First-principles data

crystal  symmetry  system  functional  remark  result
3C-SiC  F-43m  interstitial F  DD-RSH-CAM  this charge state isn't settled  r_min(F–C), charge state q = +1 1.49 angstrom; r_min(F–Si), charge state q = -1 1.87 angstrom
the gas-phase reaction Ru(acnac)2 → Ru(acnac) + acnac  -  acnac: 4-methylamino-3-penten-2-onato  PBE0-D3(BJ)  not checked against measurements  bond dissociation enthalpy at 298 K 435.3 kJ mol⁻¹; molar reaction entropy Δ_rS_m at 298 K and 1 bar 232 J/(mol K)
reaction Mo(N(CH3)2)3(NH2)* → Mo(N(CH3)2)3* + NH2* on Mo/N-terminated β-Mo2N(001)  -  -  optB88-vdW//rev-vdW-DF2  the same calculation in rev-vdW-DF2 missed its lab check  energy barrier for the surface reaction from the adsorbed initial state 0.49 eV
O impurity at a coherent Ir(111)–Ru(0001) interface  -  one solute atom per 0.77 nm², matched at 1:1 surface cells, rotated by 0°, Ru strained by 0.5% and 0.5%  r²SCAN  not checked against measurements; an idealized interface, with no sites tried inside the Ru  segregation energy at the preferred site with respect to the substitutional position in bulk Ir (negative = exothermic) -0.71 eV
Zr at a Σ = 7 (321)[-111] symmetric tilt boundary in BCC Mo  -  substituting for Mo 2.0 Å from the boundary plane, one solute atom per 0.93 nm²  r²SCAN  this method missed its lab check  E_seg vs. substitutional solute in bulk Mo (E_seg < 0: segregation favored) 0.04 eV
orthorhombic molybdenum mononitride  Pnma, orthorhombic  interstitial hydrogen atom (H_i), another low site, H next to 1 N, 1.08 Å from the nearest ideal N site  r²SCAN  -  net Bader charge of hydrogen 0.37 e; H Bader volume 1.5 Å³
Si(100)-(2×1) bearing one H and one OH per dimer, with the OH groups lined up along one side of the row  -  etch step (*Si)2(*SiH)Si(OH) + H2O(g) → (*Si)(*SiH)Si(OH)2 + *SiH (H2O breaking the Si-Si back bond), 1.18 nm² cell  ωB97M-V//r2SCAN+rVV10 with a CCSD(T) cluster correction  r2SCAN+rVV10 missed its lab check on barriers  ΔE‡ relative to the adsorbed state 1.77 eV; ETS relative to the separated reactants 1.15 eV; barrier height for the reverse reaction 1.68 eV
gas-phase dissociative ionization e⁻ + Ta(vinyl)Cl4 → Ta(vinyl)Cl3 + Cl⁺ + 2 e⁻  -  -  ωB97M-V//ωB97X-D3(BJ)  not checked against measurements  Eth (thermochemical, 0 K) 16.67 eV
dried amorphous SiO2 surface exposing strained Si sites (free OH density 1.4 nm⁻²)  -  reaction O-H* + AsH3 → O-AsH2* + H2, 1.45 nm² cell, gas at 10 Pa  transition-state theory on r2SCAN+rVV10  this method missed its lab check on sticking probabilities; one patch of a glass that a learned potential made; the slab has a lower form; with estimated vibrations  log10 of the site-normalized net reaction rate in s⁻¹ at 150 °C, with competing channels neglected -24.9; log10 of the site-normalized net reaction rate in s⁻¹ at 250 °C, with competing channels neglected -19.8; log10 of the site-normalized net reaction rate in s⁻¹ at 350 °C, with competing channels neglected -16.4; log10 of the site-normalized net reaction rate in s⁻¹ at 450 °C, with competing channels neglected -13.9
reaction Cu(hfac)(vtms)* → Cu(CF3C(O)CC(CF3)O)(vtms)* + H* on Al-terminated θ-CuAl2(001)  -  hfac: hexafluoroacetylacetonate, vtms: vinyltrimethylsilane, SiC5H12  rev-vdW-DF2  this method puts whole depositions too far uphill  surface reaction energy ΔE, each adsorbate in its own cell 0.33 eV
cyclic adsorbate cyclo[CH(O)CH2CH2CHCHCH2CH2CH] on a Cu(111) slab  -  -  r2SCAN+rVV10//rev-vdW-DF2  the same calculation in rev-vdW-DF2 missed its lab check  formation energy relative to H2O(g), CH4(g) and H2(g) 8.81 eV
PhEt adsorbed on Ru(10-15)  -  PhEt: ethylbenzene  rev-vdW-DF2  this method missed its lab check on binding energies  free energy of adsorption with harmonic vibrational contributions at 200 °C and 10 Pa -1.35 eV; free energy of adsorption with harmonic vibrational contributions at 300 °C and 10 Pa -1.06 eV; free energy of adsorption with harmonic vibrational contributions at 400 °C and 10 Pa -0.78 eV